{"compound": "initially adsorbate-free p(2×2) buckled-dimer Si₀.₅Ge₀.₅(100), bearing 4.9 adsorbed Cl atoms per nm²", "system": "1.23 nm² cell", "method": "r2SCAN+rVV10", "remark": "from a provisional projection; one random arrangement of the alloy", "mean ICOHP of the intact back bonds to Ge, Si before the modification (surface Ge bonded to 1 Cl of the added atoms) [eV]": -4.74, "mean ICOHP of the intact back bonds to Ge, Si after the modification (surface Ge bonded to 1 Cl of the added atoms) [eV]": -5.06}